Calculated properties

Pa-3 SrN2O6(110) on Fd-3m Ca2Nb2O7(110) was studied in r2SCAN+rVV10 with HSE06 band edges, where its valence band offset of the film with respect to the substrate equals -2.49 eV and its conduction band offset of the film with respect to the substrate equals 0.363 eV.